DFT results

Within MACE-MPA-0 (machine-learned potential), HfTiS4 (P-4m2) is found to have a formation energy per atom of -1.1 eV/atom. Within DFT-PBE, Ga$_{3}$N$_{2}$Bi (No. 119) is found to have a density of states N(E) averaged over approximately E$_{F}$ ± 0.2 eV of 0.325 states/eV per atom. Mo$_{4}$Ru (No. 139) was studied in DFT-PBE, where its density of states N(E) averaged over approximately E$_{F}$ ± 0.2 eV equals 0.863 states/eV per atom. ZnMgO$_{2}$ (No. 160) (pressure: 2 GPa) was studied in DFT-PBEsol, where its cell volume per atom equals 12 A^3/atom. Sn$_{3}$ZrS$_{8}$ (No. 166) was studied in PET-OMat-S (machine-learned potential) (remark: without LO-TO splitting), where its maximum zone-center phonon frequency (no LO-TO splitting) equals 311 cm⁻¹. Within DFT-PBEsol, TiHfPb$_{2}$O$_{6}$ (No. 44) is found to have a cell volume per atom of 13 A^3/atom. An ultrathin sheet of GaTlS$_{2}$ was studied in DFT-PBEsol, where its theoretical minimum direct band gap equals 1.166 eV. VS$_{2}$ (No. 164) (lattice fixed to that of HfS$_{2}$) was studied in DFT (LDA) (remark: without LO-TO splitting), where its maximum zone-center phonon frequency (no LO-TO splitting) equals 286 cm⁻¹. Within DFT-PBE, an ultrathin sheet of Sb$_{2}$S$_{3}$ (-1% in-plane biaxial strain) is found to have an ionization energy of 6.1 eV. An ultrathin sheet of ZrHfP$_{2}$Br$_{2}$ (lattice fixed to that of HfZrP$_{2}$Cl$_{2}$) was studied in DFT-PBEsol, where its theoretical band gap equals 1.9 eV. Within DFT (LDA), Pt$_{2}$VSe$_{4}$Te$_{2}$ (No. 164) (pressure: 6 GPa) is found to have a theoretical band gap of 0.0 eV. MgZnSe2 (R3m) (+3% uniaxial strain along [0001], other dimensions held) was studied in GLLB-SC, where its theoretical band gap equals 2.8 eV. Within mBJ, GeSi$_{2}$N$_{4}$ (No. 11) is found to have a theoretical band gap of 4.9 eV. Within MACE-MPA-0 (machine-learned potential), Ba3IrMn2O9 (R3m) (-1.5% biaxial strain in the (0001) plane) is found to have a ΔE vs. the undeformed cell of 3.641 meV atom⁻¹ and an average of the two in-plane principal stresses (tension taken as positive) of -2.804 GPa. Within DFT-PBE, Hg$_{2}$LiSi$_{2}$ (No. 127) is found to have a cell volume per atom of 20 A^3/atom. ScGaN2 (P3m1) was studied in GW (G0W0 from PBE), where its theoretical minimum direct band gap equals 3.203 eV. Within DFT (LDA), Sc2O3 (R-3c) (-3% uniaxial strain along [1-100]) is found to have a theoretical minimum direct band gap of 4.229 eV. When unstrained Sc2O3 (Ia-3) is measured, the band gap is 5.7 eV. Within DFT-PBE, Cu$_{4}$Ag$_{2}$PtNi (No. 123) is found to have a density of states N(E) averaged over approximately E$_{F}$ ± 0.4 eV of 0.409 states/eV per atom. Ag$_{5}$Cl$_{4}$Br (No. 12) (+3% biaxial (001) strain at constant perpendicular cell length) was studied in DFT-PBEsol, where its ΔE vs. the undeformed cell equals 11.71 meV atom⁻¹ and its average of the two in-plane principal stresses (tension taken as positive) equals 2.879 GPa. YAlO3 (Imma) was studied in DFT-r2SCAN, where its density equals 5.385 g cm⁻³, its mean nearest-neighbour distance equals 1.956 angstrom, its lattice parameter along the a axis equals 5.202 angstrom, its unit-cell parameter b equals 7.412 angstrom, its cell length c equals 5.243 angstrom and its average of the 5 shortest interatomic distances from the Y site equals 2.319 angstrom. Experimentally, YAlO3 (orthorhombic, Pnma) has a density of 5.35 g/cm³ (single crystal, undoped). CdI2-type HfS$_{2}$ (-2% axial strain in the [1$\bar{1}$00] direction) was studied in GLLB-SC, where its electron band mass equals 0.56 m₀. Within DFT-PBEsol, Cs2CuAsBr6 (P4/mmm) is found to have a density of 4.946 g cm⁻³, a mean nearest-neighbour distance of 2.832 angstrom, a lattice parameter along the a axis of 5.251 angstrom, a cell length c of 10.76 angstrom and an average of the 6 shortest interatomic distances from the As site of 2.634 angstrom. Within DFT (LDA), MoTi$_{3}$CrN$_{5}$ (No. 107) (lattice fixed to that of CrTi$_{3}$ZrN$_{5}$) is found to have a magnetic moment of 0.2 μB per atom. Within DFT-PBEsol, Fe3In (Pm-3m) (on the lattice of Pt3In) is found to have a magnetic moment of 1.9 μB per atom.